Calculated properties

With r2SCAN+D3(BJ), we obtain for lanthanum bromide (space group R$\bar{3}$) a hole mass (harmonic mean over directions) of 1.391 m_e, a shear modulus (Hill average) of 2.88 GPa, a Young's modulus (Hill average) of 7.76 GPa, an elastic constant C11 of 16.15 GPa and an elastic constant C12 of 12.71 GPa.
Calculations on Rb3NbO4 (space group I-42m) (+3% biaxial strain in the (100) plane) with vdW-DF-C09 yield a hole mass (harmonic mean over directions) of 3.572 m_e, an energy relative to the unstrained cell of 4.232 meV/atom and a mean in-plane stress, positive in tension of 0.936 GPa.
Calculations on Rb$_5$AgAs$_2$ (space group R$\bar{3}$m) with PBEsol+D3(BJ) yield a hole mass (harmonic mean over directions) of 0.978 m_e.
With DFT-PBEsol, we obtain for AgBi$_2$S$_3$Cl (space group P2$_1$/m) (+2% biaxial strain in the (001) plane, other dimensions held) (remark: doubtful) a hole mass (harmonic mean over directions) of 0.517 m_e.
With DFT (r2SCAN), we obtain for GaB$_4$N$_3$P$_2$ (space group R3m) a hole mass (harmonic mean over directions) of 0.384 m_e and a median energy of the optical transitions of 7.710 eV.
Calculations on Cs$_2$BaTe$_2$ (space group Ibam) with DFT-PBEsol yield a hole mass (harmonic mean over directions) of 0.960 m_e.
Calculations on CuC2N3 (space group Cmcm) (-2% uniaxial strain along [001]) with r2SCAN+D3(BJ) (remark: doubtful) yield a hole mass (harmonic mean over directions) of 1.272 m_e.
Calculations on Y$_3$TaO$_7$ (space group Cmcm) (-1% biaxial strain in the (010) plane) with DFT-PBEsol yield a hole mass (harmonic mean over directions) of 1.747 m_e, an energy relative to the unstrained cell of 2.926 meV/atom and a mean in-plane stress, positive in tension of -3.380 GPa.
With MS0, we obtain for AuBGeS$_4$ (space group I$\bar{4}$) (on the lattice of AgBGeS4) a hole mass (harmonic mean over directions) of 1.563 m_e.
With r2SCAN+SOC, we obtain for LuSb2O4Cl (space group P4/mmm, No. 123) a hole mass (harmonic mean over directions) of 0.744 m_e.
Calculations on NaAgO2 (space group Pmmm) with LDA (VWN) (remark: doubtful: the gap is so narrow that the bands may be inverted) yield a hole mass (harmonic mean over directions) of 1.863 m_e.
Calculations on Cs$_4$Pb$_4$I$_3$Cl$_9$ (space group Pm) (+3% biaxial strain in the (100) plane, other dimensions held) with DFT-PBEsol yield a hole mass (harmonic mean over directions) of 1.847 m_e, an energy relative to the unstrained cell of 5.480 meV/atom and a mean in-plane stress, positive in tension of 0.825 GPa.
Calculations on BaZrN$_2$ (space group P4/nmm) (+3% uniaxial strain along [001], other dimensions held) with r2SCAN+rVV10 yield a hole mass (harmonic mean over directions) of 0.545 m_e, an energy relative to the unstrained cell of 6.238 meV/atom and a uniaxial stress, positive in tension of 3.782 GPa.
Calculations on MgPbS$_2$ (space group Pmc2$_1$) with AM05 yield a hole mass (harmonic mean over directions) of 1.170 m_e.
With DFT (r2SCAN), we obtain for C10H8Br2Cl2P2Pt (space group P-1) (remark: doubtful) a hole mass (harmonic mean over directions) of 5.500 m_e.
Calculations on W$_3$Se$_3$S$_2$Te (space group Cm) (+4.5% shear strain between [100] and [010]) with r2SCAN+D3(BJ) yield a hole mass (harmonic mean over directions) of 0.799 m_e, a median energy of the optical transitions of 4.202 eV, an energy relative to the unstrained cell of 10.46 meV/atom and a shear stress of 3.624 GPa.
Calculations on C$_4$H$_{12}$F$_4$O$_2$Se$_2$Sn$_2$ (space group P$\bar{1}$) (-1.2% uniaxial strain along [100]) with r2SCAN+D3(BJ) yield a hole mass (harmonic mean over directions) of 2.360 m_e.
With HSE06+D3(BJ), we obtain for C$_6$H$_6$O$_7$ (space group P2$_1$2$_1$2$_1$) (at 0.5 GPa) (remark: doubtful) a hole mass (harmonic mean over directions) of 7.009 m_e.
Calculations on magnesium sesquicarbide (space group Pnnm) (at 3 GPa) with DFT (r2SCAN) (remark: doubtful) yield a hole mass (harmonic mean over directions) of 1.242 m_e.
With r2SCAN-L, we obtain for Sc$_2$GaAlN$_4$ (space group I$\bar{4}$) a hole mass (harmonic mean over directions) of 2.785 m_e.
Calculations on NaAlAsH (space group P6$_3$mc) with EV93 yield a hole mass (harmonic mean over directions) of 0.364 m_e.
Calculations on Sr$_3$Bi$_2$Se$_6$ (space group R$\bar{3}$m) (-2.4% uniaxial strain along [1-100]) with rev-vdW-DF2 yield a hole mass (harmonic mean over directions) of 0.568 m_e, an energy relative to the unstrained cell of 3.106 meV/atom and a uniaxial stress, positive in tension of -1.347 GPa.
With DFT (r2SCAN), we obtain for SrTa$_2$Sb$_2$O$_{11}$ (space group Cm) (remark: doubtful) a hole mass (harmonic mean over directions) of 7.622 m_e.
With DFT (r2SCAN), we obtain for Mg7Se5Te2 (space group R3m) (+1% uniaxial strain along [11-20]) a hole mass (harmonic mean over directions) of 0.564 m_e, an energy relative to the unstrained cell of 0.398 meV/atom and a uniaxial stress, positive in tension of 0.458 GPa.